DFT results

Within r2SCAN+U+rVV10, AuCr2O4Sb in No. 166 (remark: the magnetic order is undecided) is found to have a magnetic moment per atom of 0.00 μB/atom.

Within DFT-r2SCAN, Al2FeSc in No. 63 is found to have a ρ_calc of 3.91 g/cm3, an energy relative to competing phases of 104 meV/atom, a cohesive energy per atom of 4.29 eV/atom and an electronic density of states at the Fermi level N(EF) of 0.53 per eV per atom.

CPV3 in No. 62 was studied in DFT-r2SCAN, where its B0 equals 236 GPa.

zincblende GeSi was studied in the RPA on a second structure type (on r2SCAN's orbitals), where its relative energy ΔE of the NaCl-type structure (RPA) equals 453 meV/atom and its abs(E_RPA − E_RPA(rock salt)) equals 453 meV/atom.